Computed values

Sn₃SSe₅ (space group P3m1), neutral vacant selenium site (Va_Se) (site 1 of 5), 36-atom cell, from the pure elements | PBE+D3(BJ) (remark: doubtful) | E_f: 1.3 eV
WTaS4 (space group P-6m2), neutral Ta-on-W antisite, 24-atom cell, from the pure elements | DFT-LDA (remark: doubtful: it includes the strain energy of another functional's geometry) | E_f: -0.8 eV